Simulation summary

| Formula | Space group | System | Functional | Remark | Isotropic ⁵¹V hyperfine coupling a [MHz] | Axial ⁵¹V hyperfine coupling b (A∥ = a + 2b) [MHz] |
|---|---|---|---|---|---|---|
| diamond cubic Si | - | complex formed by the vanadium interstitial and a substitutional gold atom, charge 0, spin 1, about C3v symmetry, nucleus: V with 9 Si at 2.46 to 2.75 Å and 1 Au at 2.58 Å, part of the defect and with the most spin | DD-PBE0 on HSE06 geometries | transition-metal guests' couplings missed their lab check; the orbital term is left out, and may be large | -90.8 | -23.9 |
| 4H-SiC | P63mc | P on C's site next to vanadium (V, which isn't a vacancy) on Si's site, 4H polytype, charge +1, spin 1/2, on the quasi-cubic site of C and the quasi-cubic site of Si, about Cs symmetry, nucleus: V with 4 C at 1.89 to 2.40 Å, 1 P at 2.31 Å and 1 Si at 2.63 Å, part of the defect and with the most spin | DD-PBE0 on HSE06 geometries | transition-metal guests' couplings missed their lab check; the orbital term is left out, and may be large | -84.8 | -84.0 |
| bixbyite In2O3 | Ia-3 | vanadium (V, which isn't a vacancy) on In's site, charge 0, spin 1, on the In site with 6 O at a mean 2.19 Å, about C2 symmetry, nucleus: V with 6 O at 2.02 to 2.15 Å, part of the defect and with the most spin | r2SCAN on HSE06 geometries | transition-metal guests' couplings missed their lab check; the orbital term is left out, and may be large | -98.3 | 17.9 |